Calculated properties

Within DFT (PBEsol), NaInO2 (space group R-3m) (+0.5% uniaxial strain along [0001]) is found to have a mean transverse strain of -0.074 %.
Within DFT (PBEsol), AgIr<sub>3</sub> (space group Pm-3m) is found to have a longitudinal speed of sound in a polycrystal of 4.850 km/s, a transverse speed of sound in a polycrystal of 2.459 km/s and an elastic Debye temperature of 335.6 K.